DFT results

With SevenNet-l3i5 (machine-learned potential), we obtain for a neutral Gd vacancy in GdScFe4 [F-43m] (24-atom cell, from the pure elements) (remark: not the ground state) a formation enthalpy of 2.2 eV.
Calculations on a sheet of monoclinic Bi3SbTe6 [Pm, #6] (2-layer-thick film) with r2SCAN+D3(BJ) yield an energy of cleavage of 0.3 J/m2.